Calculated properties

an extra H atom in amorphous Ta75Si25, in one cell, at the highest saddle of the easiest endless path, with nearby atoms Ta 1.84, Ta 1.87, Ta 1.87 Å away, without zero-point energy by PBEsol on rescaled r²SCAN geometries (remark: the same calculation in r2SCAN missed its lab check on diffusion barriers; for H in metallic glasses such barriers are mostly above the measured ones; a learned potential made the glass) => Ea,perm (per atom, vs. H2 gas) -0.02 eV, activation energy of the diffusion coefficient 0.61 eV
first intermediate in the aqueous cleavage of the Si-Si bond of SiF3-Si(SiH3)2GeH3 (a cluster model of SiGe) by F⁻, 3 further explicit waters, etchant at 1 mol/L, associative path; at this point: adduct by B3LYP-D4/C-PCM => Si–Si distance to the leaving group 2.345 angstrom
C_3≡Si• defect near the interface of SiO2 on the polar faces of 4H-SiC, 0.8 Å into the 4H-SiC from interface 1, the Si face, (0001), of 4H-SiC against SiO2, total charge 0, reaction: Si• + H2S → Si-SH + H by r2SCAN (remark: one path at one site in one model; the end is hardly a minimum; more than one step, with one saddle converged; not checked against measurements) => reverse barrier 0.02 eV
near-interface Zn_Hf in an a-HfO2/a-InGa3Zn2O8 stack, a-HfO2, 5.6 Å from interface 2, 7-fold O-coordinated site, EF = VBM of a-InGa3Zn2O8, μ referenced to hcp Zn and hcp Hf by HISS (remark: one site in one model; includes a wider rearrangement of the stack; not converged with the cell's size; a hybrid's energy for a metal is a doubtful reference; not checked against measurements) => defect formation energy in charge state 0 9.47 eV, defect formation energy in charge state -1 11.67 eV
alpha-aluminium oxide (R-3c), W-on-Al substitution, spin magnetic moments of 2 and 1 μB in charge states -1 and -2, respectively by HISS (remark: one charge is never the lowest (negative U); a lower state was found; such values missed their lab check) => spectral width of the emission at T = 0 K (h⁺ capture, initial q = -2) 0.65 eV
reaction Ru(dmpd)2* → Ru(CH3C(CH)CHC(CH2)CH3)(dmpd)* + H* on Ru(0001) precovered with 1.3 dmpd per nm², 1.59 nm² cell, dmpd: 2,4-dimethylpentadienyl by rev-vdW-DF2 (remark: this method missed its lab check on clean surfaces' barriers; any barrier to entering the layer is left out) => saddle-point energy with respect to the gaseous reactant -0.69 eV
(001)-cut slab of alpha-PbO2-type GeO2 (Pbcn) with 8 cationic layers and vacuum on both sides, Miller indices referred to a 4.3 × 5.3 × 4.8 Å cell, clean surface by r²SCAN+rVV10 (remark: not checked against measurements) => E_surf (mean of both faces) 1.7 J/m², relative energy with respect to the bulk rutile phase (P42/mnm) 408.3 meV per cation
TiB2 (titanium diboride) (P6/mmm), In in solid solution, chemical-potential range limited by precipitation of the pure elements or by vacancies forming spontaneously, without other compounds as competing phases by r2SCAN (remark: not checked against measurements; may not be converged with the cell's size; this route is in doubt) => equilibrium interstitial diffusion activation energy Q in the Ti-rich limit, measured from its lowest-energy site 10.38 eV, equilibrium interstitial diffusion activation energy Q in the B-rich limit, measured from its lowest-energy site 13.74 eV
polar orthorhombic (Pca21) ZrO2 with Nb on 6.25% of the cation sites and N on 3.12% of the anion sites, stress-free, one quasi-random Zr30Nb2O62N2 cell, uniform polarization reversal with the polar and spacer layers swapping roles by LDA (remark: not checked against measurements) => energy of the switched state referenced to the as-built state, dopants staying on the same sites 5.7 meV per formula unit, half the switched polarization along c 57.6 μC cm⁻²
m-hafnium dioxide, Sn–Al defect pair (Sn_Hf–Al_Hf), most favourable atomic arrangement for each defect charge by HSE06 (remark: not checked against measurements) => trace of the relaxation volume tensor for q = -1, EF at the VBM -3.7 Å³, relaxation volume (charge state -1, electron reservoir at the CBM) -3.8 Å³, ∂E^f/∂ε_biax, (001) plane, tensile ε > 0, q = -1, EF = VBM 186 meV/%, slope of defect formation energy vs. tensile strain, uniaxial stress along [100], charge -1, Fermi level at the valence band edge -5 meV/%
amorphous SiO2 with one OH group to six Si (modelled as Si36O75H6), reaction Si-O + HBr → Si-Br + H-O of one molecule with one Si-O bond, at one 1.63 Å bond picked for a low transition state, with the attacked Si bonded to 4 O, and the leaving O to 2 Si at an angle of 136° to the bond by transition-state theory on r²SCAN+rVV10 (remark: not checked against measurements; the glass is a bond-switching model; may be several orders of magnitude too high; rough, as the saddle's unstable mode wasn't resolved; no tunnelling or back reaction) => lg k at 25 °C (rate constant k in s⁻¹, reactant molecule already beside the bond) -3.7, log10(r/s⁻¹) for the per-bond rate r at 25 °C and an equilibrium gas pressure of 1 bar -7.4
BN (F-43m), Ni on B's site, net spin 3 μB at charge 0 and 2 μB at charge -1 by DD-r²SCAN (remark: such values missed their lab check) => vertical transition energy for radiative electron capture, initial charge state 0 3.17 eV, vertical optical ionization energy, electron to the conduction band, initial charge state -1 4.16 eV, vertical emission energy for radiative hole capture at charge state -1 2.52 eV, E_abs for hole photoemission to the valence band from q = 0 (vertical) 3.51 eV
wurtzite GaN (P63mc), Al on Ga's site next to Zn on Ga's site, net spin 1 μB at charge 0 and 0 μB at charge -1 by HISS (remark: such values missed their lab check) => vertical transition energy for radiative electron capture, initial charge state 0 2.41 eV, E_abs for hole photoemission to the valence band from q = 0 (vertical) 1.65 eV
(010)-oriented β-Ga2O3 with a hydroxylated surface (terminal OH: 5.8 × 10¹⁴ cm⁻², bridging OH: 5.8 × 10¹⁴ cm⁻²), Ga atom (in C4H10Ga; bonded to 2 C, and to 2 O of the surface) of the adsorbed product of the step O-H* + GaEt3 → O-GaEt2* + C2H6, θ = 0.73 nm⁻² by HSE06 ΔSCF on r²SCAN+rVV10 geometries (remark: its lab check passed, but had no case like this; the product may have lower forms) => ΔEB(Ga 2p3/2) relative to the substrate line -0.57 eV
the reaction N2H4* → NH2NH* + H* on Ir(211) precovered with 1.6 (EtCp) per nm², 1.82 nm² cell by rev-vdW-DF2 => breaking N-H bond distance at the TS 1.47 angstrom, magnitude of the imaginary frequency at the transition state in the rigid-slab approximation 1030 1/cm, net atomic Bader charges summed over the adsorbate in the transition state 0.02 e, ZPE(TS) − ZPE(reactant state) -0.22 eV
Rh(hfac)(CO)2 adsorbed on Rh(100), hfac: hexafluoroacetylacetonate by optB88-vdW//rev-vdW-DF2 (remark: the same calculation in rev-vdW-DF2 missed its lab check on binding energies) => harmonic ΔG_ads at 200 °C, 10 Pa -2.76 eV, harmonic ΔG_ads at 300 °C, 10 Pa -2.44 eV, harmonic ΔG_ads at 400 °C, 10 Pa -2.12 eV
Ca substituting for Zn at the 180° domain wall on (21-30) in wurtzite ZnO, array of kinks spaced 2.5 cells apart on an IDB*, wall moves as the kinks move, defect of charge 0, wall area 89 Å²/defect by r²SCAN+rVV10 => shortest bond distance around Ca at the energetically preferred domain-wall site 2.18 angstrom, Bader partial charge of the calcium atom at its most favorable site at the domain wall 1.54 e, shortest Ca bond length in the preferred domain 2.18 angstrom, Bader atomic charge of Ca in the domain where it is most stable 1.54 e
a-InGaO (In:Ga = 1:5), O atom (neighbours Ga at 1.83 Å (which has 4 O), Ga at 1.86 Å (4 O), In at 2.07 Å (5 O)), pristine structure from quench run 6, 1 eV line broadening, absolute energy scale set by the measured peak of ZnO by r²SCAN with half a core hole (remark: such values missed their lab check; a learned potential made the glass) => O K-edge absorption threshold (taken at a cross-section of 0.25 Mb) 532.74 eV, centre of gravity of the oxygen K-edge X-ray absorption spectrum over 528–548 eV 539.19 eV, energy of the 1st of 4 peaks in the oxygen K-edge X-ray absorption spectrum 535.9 eV, energy of the 2nd of 4 maxima in the oxygen K-edge X-ray absorption spectrum 537.6 eV, energy of the 3rd of 4 absorption maxima at the oxygen K edge 540.1 eV, O K-edge XANES peak energy (peak 4 of 4) 543.9 eV
diamond cubic Si (Fd-3m), O on Si's site, net spin 1 μB at charge +1 and 0 μB at charge 0 by HSE06 (remark: it has rearranged away from the named sites; a lower electronic state was found; other motions may carry the capture; one vibration describes it poorly; from an extrapolated curve; such barriers missed their lab check, and real ones can be far lower) => Marcus-theory energy barrier to electron capture, initial charge +1 0.15 eV
α-cristobalite SiO2(101) slab with single (Q3) silanols at a coverage of 4.9 nm⁻², O atom (in Cl2HO3Si; bonded to O and Si) of the adsorbed product of the step O-SiHCl2* + O3 → O-SiCl2(OOOH)* (earlier: SiHCl3 binds at O-H and loses Cl as HCl), θ = 0.61 nm⁻² by PBEsol ΔSCF on r²SCAN+rVV10 geometries (remark: not checked against measurements; the product may have lower forms) => O 1s core-level shift (CLS) from O bonded to O in the free O3 molecule -2.91 eV
Y on Ti's site in amorphous Ti38B25N37, mean over sites by PBEsol on r²SCAN geometries (remark: not checked against measurements; a learned potential made the glass; only 2 sites gave a value; sites were chosen for an easy hop of the host's atom) => E_bind to an adjacent Ti vacancy (> 0 for attraction) 0.72 eV, excess activation energy of vacancy-mediated hopping over Ti's own (hop barrier difference less vacancy binding) -1.54 eV
unbroken Si-N bond near the Si3N4-on-Si(001) interface, 0.5 Å into the Si from interface 1, total charge 0, reaction: among the atoms of Si-N + HF, a step that breaks F-H and forms Si-F and N-H by HSE06 (remark: one path at one site in one model; a more direct path may be much lower; not checked against measurements) => transition-state energy relative to the isolated neutral site and gas-phase HF 0.76 eV
the aqueous cleavage of the Sn-O bond of Sn(OH)3-OSn(OH)3 (a cluster model of SnO2) by H2O2 (keeping its O-O bond), 3 further explicit waters, etchant at 1 mol/L, a path on which the metal first binds the new group by ωB97M-V/SMD//B3LYP-D4 (remark: this method missed its lab check; no saddle was found, so a constrained structure stands in for it; includes the metal's uptake of water; the metal may hold too few waters; forms with a further bridge, which can be much lower, were left out) => Gibbs free energy of the first transition state (Sn-O bond formation) relative to the separated reactants at 25 °C -58.8 kJ/mol
Sc–O bond cleavage in ScCl2(H2O)-OSc(OH)2(H2O) (a cluster model of Sc2O3) by HCl in aqueous solution, via initial addition of the incoming ligand to the metal, 1 M etchant as a preformed complex, 3 added explicit waters by PBE0-D3(BJ)/SMD//B3LYP-D4 (remark: this method missed its lab check; the metal has fewer neighbors than in many solids, so may react far more easily than its film; the metal may hold too few waters; ωB97M-V's barriers on metals are below measured ones; forms with a further bridge, which can be much lower, were left out) => largest free energy barrier at 25 °C measured from the reactants or any preceding minimum 51.9 kJ/mol, base-10 logarithm of the per-bond Eyring rate in s⁻¹ at 25 °C and a pre-associated etchant concentration of 1 mol L⁻¹ 3.7